Calculated properties

Within r2SCAN + SOC, HfS3Sr (R-3) is found to have a valence split off energy of 0.17 eV, a valence spin splitting of 0.00 meV, a valence spin splitting coefficient α of 0.00 eV Å, a conduction spin splitting of 0.00 meV and a conduction spin splitting coefficient α of 0.00 eV Å.